{"formula": "Na3Ca2TaO6", "sg": "No. 70", "xc": "r²SCAN", "Ca-site V_zz [×10²¹ V/m²]": 2.95, "(V_xx − V_yy)/V_zz at the Ca site": 0.16, "abs(C_Q) for Ca [MHz]": 2.91, "highest-frequency Ca NQR line [MHz]": 0.623, "Ta-site V_zz [×10²¹ V/m²]": -3.73, "(V_xx − V_yy)/V_zz at the Ta site": 0.71}
{"formula": "RbIO3", "sg": "No. 160", "xc": "r²SCAN with spin–orbit coupling", "spin-orbit-induced spin splitting in the valence band [meV]": 60, "coefficient α of the SOC-induced valence-band spin splitting [eV Å]": 0.40, "energy separation of the spin-split conduction bands [meV]": 84, "CB spin-splitting coefficient α [eV Å]": 0.80}
{"formula": "Cs(NH3)NH2", "sg": "No. 62", "xc": "r²SCAN", "effective hole mass parallel to b [mₑ]": 4.1, "hole effective mass along c [mₑ]": 11, "effective hole mass parallel to a [mₑ]": 24}
{"formula": "V2Mn", "sg": "No. 139", "xc": "r²SCAN", "largest sphere-integrated spin magnetic moment [μB]": 1.21}
{"formula": "Ta2Te3", "sg": "C2/m", "xc": "r²SCAN+rVV10", "G [GPa]": 26.0, "Young's modulus E [GPa]": 64.9, "transverse contraction ratio": 0.25, "ρ [g/cc]": 9.34, "bulk modulus B [GPa]": 34.8, "universal anisotropy factor A_U": 5.9}
{"formula": "Ba3Fe2PtO9", "sg": "No. 186", "xc": "r²SCAN+U shifted to the HSE06 gap", "refractive index at 589 nm (E ⊥ c)": 2.45, "refractive index n_c at 589 nm": 2.48}
{"formula": "NbVW", "sg": "Imma", "xc": "r²SCAN", "unscreened Drude plasma frequency ħω_p [eV]": 4.31, "lowest of the three principal unscreened plasma energies [eV]": 4.04, "energy of the lowest-lying plasmon [eV]": 10.21, "total solar absorptance of an opaque surface [%]": 40, "visible light transmittance of a 10 nm film [%]": 11, "hyperbolic spectral bandwidth Δ(ħω) [eV]": 0.00}
{"formula": "TiV2Rh", "sg": "No. 216", "xc": "r²SCAN", "magnetic Curie temperature [K]": 725, "MFA critical temperature T_c [K]": 962, "T_CW [K]": -374, "width of the magnon spectrum [meV]": 506}
{"formula": "RbCoTeO6", "sg": "No. 149", "xc": "HSE", "calculated direct band gap [eV]": 2.22, "calculated SOC-corrected band gap [eV]": 2.14}
{"formula": "MgMnInCl5", "sg": "C2/c", "xc": "r²SCAN+U+rVV10", "antiferromagnetic ordering temperature [K]": 1.7, "MFA critical temperature T_c [K]": 2.5, "T_CW [K]": -3.6, "width of the magnon spectrum [meV]": 0.30, "maximum magnon velocity [km/s]": 0.18, "spin-wave velocity along the slowest direction [km/s]": 0.08}
{"formula": "C14H19NO4", "sg": "No. 4", "xc": "r²SCAN+rVV10", "avg. Bader charge (C) [e]": 0.28, "avg. Bader charge (H) [e]": 0.12, "avg. Bader charge (O) [e]": -1.23, "avg. Bader charge (N) [e]": -1.31}
{"formula": "Ag5NpCl12", "sg": "No. 2", "xc": "r²SCAN+rVV10", "atomic volume [Å³/atom]": 24.6}
{"formula": "CaLaAuTe3", "sg": "No. 11", "xc": "r²SCAN+rVV10", "per-atom electron population of the occupied La(5d) states": 1.9, "per-atom electron population of the occupied La(4f) states": 0.2, "occupied La 4f band centre relative to the VBM [eV]": -1.55, "per-atom electron population of the occupied Au(5d) states": 9.8, "occupied Au 5d band centre relative to the VBM [eV]": -4.11, "per-atom electron population of the occupied Te(5s) states": 1.8}
{"formula": "Ba3Sr3Sb4As2", "sg": "No. 189", "xc": "r²SCAN+rVV10", "ab-plane hole mass [mₑ]": 0.93, "hole effective mass along c [mₑ]": 0.42}
{"formula": "CuScGeTe3", "sg": "No. 63", "xc": "HSE", "calculated electronic band gap [eV]": 0.00}
{"formula": "LiCa2AcSe4", "sg": "No. 10", "xc": "r²SCAN+rVV10", "atomic volume [Å³/atom]": 27.1}
{"formula": "CaLaGaGe", "sg": "No. 38", "xc": "r²SCAN", "absorptive part ε_2 of the interband dielectric function averaged from 800 to 2500 nm": 18}
{"formula": "SrAu2Bi3", "sg": "C2/m", "xc": "r²SCAN+rVV10", "per-atom electron population of the occupied Au(5d) states": 9.7, "occupied Au 5d band center relative to the Fermi level [eV]": -4.57, "per-atom electron population of the occupied Bi(6s) states": 1.9, "occupied Bi 6s band center relative to the Fermi level [eV]": -10.79, "per-atom electron population of the occupied Bi(6p) states": 3.4, "occupied Bi 6p band center relative to the Fermi level [eV]": -2.56}
{"formula": "TaSb", "sg": "No. 129", "xc": "r²SCAN+rVV10", "volume-normalised absorption cross-section of a small spherical particle in water over 400–700 nm [μm²/μm³]": 11, "volume-normalised absorption cross-section of a small spherical particle in water over 700–1350 nm [μm²/μm³]": 4.5}
{"formula": "Y3Ga2", "sg": "No. 127", "xc": "r²SCAN", "real part of the dielectric constant at a wavelength of 633 nm": -7.6, "imaginary dielectric function ε_2(633 nm)": 12}
{"formula": "Rb2Au3Tl", "sg": "No. 51", "xc": "r²SCAN", "ε_2 at 3 eV excluding the intraband (Drude) term": 6.7, "ε_2 at 5 eV excluding the intraband (Drude) term": 3.3}
{"formula": "PtB", "sg": "No. 139", "xc": "r²SCAN", "real part of the dielectric constant at a wavelength of 633 nm": 11, "imaginary dielectric function ε_2(633 nm)": 14}
{"formula": "ScNiIr2B", "sg": "No. 123", "xc": "r²SCAN", "ε_2 at 3 eV excluding the intraband (Drude) term": 17, "ε_2 at 5 eV excluding the intraband (Drude) term": 11}
{"formula": "LiSn3Cl7", "sg": "C2221", "xc": "r²SCAN+rVV10", "average atomic basin volume of lithium from Bader analysis [Å³]": 3.7, "average atomic basin volume of tin from Bader analysis [Å³]": 24.5, "average atomic basin volume of chlorine from Bader analysis [Å³]": 32.1}